DFT results

We ran GFN1-xTB (tight binding) on ordered In0.75Al0.125Ga0.125N (space group Cm, #8) (remark: doubtful: the cell and its end members may not have kept one structure) and found that its mixing energy relative to In3AlN4 and In3GaN4 in the C2/m structure is -6.501 meV atom⁻¹.